First-principles data

Hf0.93Ti0.07O2 glass; r2SCAN+rVV10 (remark: a learned potential made the glass); gravimetric density 9.080 g/cm³; Young modulus 136 GPa; average coordination number of the cations 6.36; average bond length 2.097 Å; E_form -3.69 eV/atom
La0.69Zr0.2Nb0.11O1.71 glass; r2SCAN+rVV10 (remark: a learned potential made the glass); gravimetric density 5.991 g/cm³; Young modulus 94.9 GPa; average coordination number of the cations 6.64; average bond length 2.370 Å; E_form -3.64 eV/atom
amorphous Hf65Ta27Zr8 oxide; r2SCAN+rVV10 (remark: a learned potential made the glass); gravimetric density 8.859 g/cm³; Young modulus 129 GPa; average coordination number of the cations 6.36; average bond length 2.080 Å; E_form -3.52 eV/atom
Sb32Se13Te55 glass; r2SCAN+rVV10 (remark: a learned potential made the glass); gravimetric density 5.723 g/cm³; Young modulus 21.4 GPa; mean coordination 2.54; average bond length 2.836 Å; E_form -0.0205 eV/atom
amorphous Hf79Mg16La5 oxide; r2SCAN+rVV10 (remark: a learned potential made the glass); gravimetric density 8.596 g/cm³; Young modulus 142 GPa; average coordination number of the cations 6.21; average bond length 2.130 Å; E_form -3.65 eV/atom
glassy B31Co57Fe12; r2SCAN meta-GGA (remark: a learned potential made the glass); gravimetric density 7.884 g/cm³; mean coordination 11.9; average bond length 2.354 Å; E_form -0.0362 eV/atom
amorphous Y45Ta24Ti22Sc9 oxide; r2SCAN+rVV10 (remark: a learned potential made the glass); gravimetric density 5.788 g/cm³; Young modulus 120 GPa; average coordination number of the cations 6.26; average bond length 2.151 Å; E_form -3.56 eV/atom
In0.49Sn0.34Si0.12Hf0.05O1.755 glass; r2SCAN+rVV10 (remark: a learned potential made the glass); gravimetric density 6.308 g/cm³; Young modulus 109 GPa; average coordination number of the cations 5.51; average bond length 2.071 Å; E_form -2.02 eV/atom